| Crystal | Case | Functional | Remark | Result |
|---|---|---|---|---|
| surface of amorphous InGaZnO$_4$, initially clean, on which O atoms at an areal density of 6.0 nm⁻² have each been replaced with 2 Cl | removal of one surface atom as GaCl3(g), in-plane supercell area: 1.16 nm2 | r²SCAN+rVV10 | not checked against measurements; a rebuilt layer, which a real surface needn't reach; an upper bound; one patch of a glass that a learned potential made | E$_{removal}$ (easiest site found, any ligands from the surface) 0.57 eV |
| gas-phase ion-pair formation e⁻ + Ti(OiPr) → Ti⁺ + OiPr⁻ + e⁻ | - | r²SCAN-D4//ωB97X-D3(BJ) | not checked against measurements; a ground state's spin is unsure | thermodynamic energy threshold E$_{thr}$ at 0 K 9.07 eV |